Calculated properties

YNi2B2C (yttrium nickel borocarbide) [I4/mmm], (100) facet, 3.5 Å thick layer; rev-vdW-DF2 (remark: doubtful: it includes the strain energy of another functional's geometry); surface energy 2.41 J/m²
InAl5P3As3 [Cm], (010) facet, 12.0 Å thick layer; GGA-PBEsol; surface energy 0.84 J/m²
NiCuAl2 [Imm2], (100) surface, 8.2 Å film; PET-OMat-S (machine-learned potential); surface energy 1.49 J/m²
AlInSb2 [R3m], (11-20) facet, 6.8 Å thick layer; GGA-PBE; surface energy 0.44 J/m²
CdAu [R-3m], (11-20) facet, 9.0 Å thick layer; PET-OMat-S (machine-learned potential); surface energy 0.55 J/m²
Li2AgP [P63/mmc], (0001) surface, 3.8 Å film; r2SCAN meta-GGA (remark: doubtful: it includes the strain energy of another functional's geometry); surface energy 0.52 J/m²
SnSi2O6 [C2/c], (001) facet, 7.7 Å thick layer; GGA-PBEsol (remark: doubtful: it includes the strain energy of another functional's geometry); surface energy 1.94 J/m²
NbTiO4 [I-4m2], (100) facet, 3.9 Å thick layer; WC (remark: doubtful: it includes the strain energy of another functional's geometry); surface energy 0.66 J/m²
CuCoGe2 [Pmn2_1], (100) facet, 7.0 Å thick layer; GGA-PBEsol; surface energy 1.60 J/m²
MoNb [Pm-3m], (110) facet, 6.8 Å thick layer; RPBE (remark: doubtful: it includes the strain energy of another functional's geometry); surface energy 2.61 J/m²
Al2NP [R3m], (11-20) facet, 6.9 Å thick layer; GGA-PBEsol (remark: doubtful: it includes the strain energy of another functional's geometry); surface energy 0.60 J/m²
BeLiAs [P4/nmm], (100) facet, 5.6 Å thick layer; r²SCAN+D3(BJ) (remark: doubtful: it includes the strain energy of another functional's geometry); surface energy 0.93 J/m²